Crystal; Space group; System; Functional; Remark; Result; observed
AlScN₂; #12; (100)-plane biaxial strain: +1.5%; SevenNet-l3i5 (machine-learned potential); -; V/N 10.4 Å³/atom; -
PbSnSeTe; #11; -; HSE06; -; formation energy -0.43 eV per atom; -
Na₂Pt₃Te₄; #69; -; r²SCAN; -; "theoretical density 7.768 g cm⁻³; nearest-neighbor distance averaged over all atoms 2.781 angstrom; unit cell dimension a 5.727 angstrom; lattice parameter b 12.62 angstrom; unit cell dimension c 13.50 angstrom; average of the 15 shortest interatomic distances from the Na site 3.685 angstrom"; -
ReMn₂Ga; #225; -; PBEsol; -; formation energy -0.06 eV per atom; -
Zr₂InAl; #65; -; PBEsol; -; "mean density of states in a window of roughly ±0.2 eV centred on EF 0.721 states/eV per atom; average Fermi velocity 4.066 10⁵ m/s; Voigt–Reuss–Hill shear modulus 54.14 GPa; modulus of elasticity (Hill average) 139.2 GPa; direction-averaged ωp 4.825 eV; bulk resistivity × MFP, directional mean 11.22 10⁻¹⁶ Ω m²"; -
ScZrRuAu; #99; -; MACE-MPA-0 (machine-learned potential); -; lowest zone-center optical phonon frequency (negative if imaginary) 72.21 cm^-1; -
Ba₂SrCaS₄; #65; -; SevenNet-l3i5 (machine-learned potential); -; "vt (polycrystal) 2.509 km/s; Debye temperature ΘD from the average sound velocity 267.7 K"; -
NaBaIrH₆; #216; -; r²SCAN; -; "unit cell dimension a 7.789 angstrom; theoretical density 5.041 g cm⁻³; nearest-neighbor distance averaged over all atoms 1.917 angstrom"; -
Fr₂NbSeI₄Cl; #107; -; PBEsol; -; formation energy -1.20 eV per atom; -
HgZn₃SeTe₃; #160; -; vdW-DF2; -; V/N 32.6 Å³/atom; -
Hg₇Se₆Te; #160; at a pressure of 1 GPa; Stillinger-Weber (force field); -; V/N 28.3 Å³/atom; -
K₃NaN₄Br₂; #8; fixed K₃NaN₄Cl₂ cell; PBEsol; without LO-TO splitting; highest optical phonon frequency at Γ 1897 cm^-1; -
Fr₂Mn₂BrCl₅; #38; +2.4% uniaxial strain parallel to [100]; RS-DDH; not the ground state; calculated electronic band gap 5.81 eV; -
ZnBiAsSe; R3m; -; optB88-vdW; doubtful: the gap is so narrow that the bands may be inverted; directional harmonic mean hole mass ⟨1/mh*⟩⁻¹ 0.277 mₑ; -
Mg3AuCu2; P-3m1; -; AM05; -; formation energy -0.22 eV per atom; -
Pb₃CdSSe₃; #44; -; HSE12; -; calculated smallest direct gap 1.751 eV; -
CB₄Cl₆O; #160; at a pressure of 3 GPa; HSE06+D3(BJ); -; calculated smallest direct gap 5.231 eV; -
TiVRu₂Si₄; #123; -; r²SCAN; -; bulk elastic modulus 206 GPa; -
SnAs; #194; -; PBEsol; doubtful; average Fermi velocity 9.109 10⁵ m/s; -
YZnGa; #186; at a pressure of 4 GPa; HSE06; without LO-TO splitting; highest optical phonon frequency at Γ 228 cm^-1; -
AlBP₂; #115; (001)-plane biaxial strain: -0.5%; r²SCAN; -; "E_strained − E_unstrained 0.579 meV per atom; mean biaxial stress (tension positive) -1.118 GPa"; -
HgSe; Pnma; -0.75% biaxial strain in the (100) plane; HSE06+D3(BJ); -; calculated electronic band gap 0.80 eV; unstrained HgSe (F-43m): band gap 0.0 eV (zero-gap material)
PdAlSn; #216; -; LDA; -; lowest zone-center optical phonon frequency (negative if imaginary) 177.4 cm^-1; -
CsKNaAs; #164; fixed CsKNaP cell; DSH; -; calculated smallest direct gap 1.082 eV; -
Co₂Al₃; #139; -; PET-OMat-S (machine-learned potential); -; formation energy -0.49 eV per atom; -
IrPdCuGa; F-43m; -2% biaxial strain in the (001) plane; WC; -; "mean density of states in a window of roughly ±0.2 eV centred on EF 0.352 states/eV per atom; average Fermi velocity 5.773 10⁵ m/s"; -
LuNbO4; F-43m; -; PBEsol+D3(BJ)-ATM; -; bulk elastic modulus 72 GPa; -
LiAgO; #216; -; LDA; -; V/N 11.9 Å³/atom; -
Nb₄B₂SnGe; #187; -; SCAN; -; V/N 15.5 Å³/atom; -
Mo₂O₂IBr₃; #1; -; HISS; doubtful; net magnetization 0.25 μ_B/atom; -
alpha-TiCr₂; -; (001)-plane biaxial strain: +1.5%; MACE-MPA-0 (machine-learned potential); -; lowest zone-center optical phonon frequency (negative if imaginary) 172.6 cm^-1; -
ZnGa₄P₄S; #160; +1.5% equibiaxial strain in (11-20), other strain components zero; r²SCAN; -; "nearest-neighbor distance averaged over all atoms 2.358 angstrom; shortest S–neighbor distance in the first coordination shell 2.340 angstrom; longest S–neighbour distance in the first coordination sphere 2.423 angstrom"; -